{"formula": "monoclinic GaTe", "sg": "C2/m", "xc": "r2SCAN+D3(BJ)", "electron effective mass m* [m_e]": 0.24}
{"formula": "triclinic KGeTe3", "sg": "P-1", "xc": "N12", "electron effective mass m* [m_e]": 0.59}
{"formula": "Pb2Sn2SeS2Te", "sg": "Amm2", "xc": "r2SCAN+rVV10", "remark": "doubtful: the gap is so narrow that the bands may be inverted", "electron effective mass m* [m_e]": 0.23}
{"formula": "LaH2Cl", "sg": "R-3m", "case": "sheet, 2 layers", "xc": "HISS", "electron effective mass m* [m_e]": 1.23}